compound & symmetry & system & method & calculated maximum gap around the Fermi energy [eV] & calculated electronic gap between occupied and empty levels [eV] & experiment \\
\hline
In3Ga2AlP6 & P3m1 & neutral Al-on-In antisite (site 3 of 3), 36-atom cell & PBE+D4 & 0.768 & 0.768 & - \\
MgZnO2 & P3m1 & neutral O vacancy (next to 3 Mg and 1 Zn), 36-atom cell & PBE0@PBE & 3.152 & 3.152 & Mg0.5Zn0.5O (alloy): band gap 4.5 eV (film, metastable solid solution) \\